DFT results

We ran PBEsol + transition-state theory with r2SCAN vibrations on NiSi (Pnma) (stoichiometric crystal) (remark: the same calculation in r2SCAN missed its lab check on diffusion in compounds; a lower path may exist) and found that its E_a(Ni, ∥ c, 300 °C) for net transport, non-tracer is 3.29 eV, its log10 of the mass-transport (non-tracer) diffusion coefficient of Ni along the c axis in cm²/s at 100 °C is -43.6, its log10 of the mass-transport (non-tracer) diffusion coefficient of Ni along the c axis in cm²/s at 300 °C is -28.1 and its log10 of the mass-transport (non-tracer) diffusion coefficient of Ni along the c axis in cm²/s at 400 °C is -23.8.